Simulation summary

Task: estimate the one-shot HSE06 on r2SCAN+rVV10 orbitals and geometries result for a freestanding ZrO2 membrane with (001) faces and 6 cation layers, derived from the polar oIII polymorph (Pca2_1) (polar axis [001], 27 Å² surface cell with 1 × (N substituted for O on the P+ surface, H⁺ adsorbed on the P− surface)) (remark: not checked against measurements; sensitive to the arrangement of H; the k-mesh can miss a band edge).
Answer: ionization potential (IP) on the positive-polarization side 8.06 eV, IP (P⁻ surface) 6.71 eV, depth of the conduction band minimum below the vacuum level of the positive polar face 3.69 eV, χ (P⁻ surface) 2.35 eV and theoretical bandgap energy (counting any surface states) 4.4 eV

Task: estimate the HSE06 on r2SCAN+rVV10 geometries result for a freestanding HfO2 membrane with (010) faces and 6 cation layers, derived from the polar oIII polymorph (Pca2_1) (polar axis along c, under -3% biaxial strain, clean surfaces) (remark: not checked against measurements; the k-mesh can miss a band edge).
Answer: VBM depth below the mean vacuum level of the two faces 8.49 eV, electron affinity averaged over both surfaces 3.21 eV and theoretical bandgap energy (counting any surface states) 5.3 eV

Q: What does one-shot HSE06 on r2SCAN+rVV10 orbitals and geometries give for a free-standing (-111) slab of monoclinic (P21/c) Hf0.5Zr0.5O2 with 3 cation layers (cations ordered in alternating Hf and Zr planes, 4 H2O per surface, in-plane cell area 44 Å²) (remark: not checked against measurements; some molecules are loosely bound and turn easily; sensitive to the arrangement of H; the k-mesh can miss a band edge)?
A: The VBM depth below the mean vacuum level of the two faces is 6.36 eV, the electron affinity averaged over both surfaces is 0.65 eV and the theoretical bandgap energy (counting any surface states) is 5.7 eV.